* TiTaAlC (P6₃mc), neutral titanium-site vacancy, 32-atom supercell, referenced to the pure elements: PET-MAD-S 1.6 (machine-learned potential) formation energy E_f 4.61 eV
* InGaAl₂O₆ (P1), neutral oxygen-site vacancy (next to 2 Ga and 1 In), 30-atom supercell, referenced to the pure elements: DFT-PBEsol (remark: doubtful: it relaxed to a cell whose proportions differ from the given one's by over 8%) formation energy E_f 2.88 eV
* V5Si3 (P63/mcm), neutral V vacancy (15-fold site), 32-atom cell, V-rich: PET-OMat-S (machine-learned potential) formation energy E_f 2.67 eV
* Li₂PdAl (F4̄3m), neutral lithium-on-palladium antisite, 32-atom supercell, referenced to the pure elements: MS2 (remark: doubtful: it includes the strain energy of another functional's geometry) formation energy E_f 1.58 eV
* SiGe (Ama2), neutral germanium-site vacancy (next to 1 Ge and 3 Si), supercell of 32 atoms, under germanium-rich conditions: DFT (r2SCAN) (remark: doubtful: a label or description may not fit the structure that was computed) formation energy E_f 3.00 eV
* Cd₅Zn₂SSe₆ (R3m), neutral cadmium-site vacancy (site 5 of 5), 42-atom supercell, referenced to the pure elements: DFT-PBE (remark: doubtful: it includes the strain energy of another functional's geometry) formation energy E_f 2.93 eV
* LaYAl₂O₆ (R32), neutral yttrium-site vacancy, 40-atom supercell, referenced to the pure elements: DFT-PBE formation energy E_f 11.61 eV
* MgZn₃O₄ (R3m), neutral zinc-site vacancy (site 3 of 3), 32-atom supercell, referenced to the pure elements: DFT-PBE formation energy E_f 5.37 eV
* GeSb₂S₄ (R3m), neutral sulfur-site vacancy (site 2 of 4), 28-atom supercell, referenced to the pure elements: DFT (LDA) formation energy E_f 1.43 eV
* Ba2NaAgCu2O4 (P-1), neutral Ag-on-Ba antisite, 30-atom cell, from the pure elements: DFT (r2SCAN) (remark: doubtful: it includes the strain energy of another functional's geometry) formation energy E_f 5.81 eV
* NiMoP₂ (P6₃/mmc), neutral nickel interstitial, 32-atom supercell, referenced to the pure elements: DFT-PBEsol formation energy E_f 0.95 eV
* InAlPAs (P3m1), neutral phosphorus-site vacancy, 36-atom supercell, referenced to the pure elements: DFT-PBEsol formation energy E_f 3.15 eV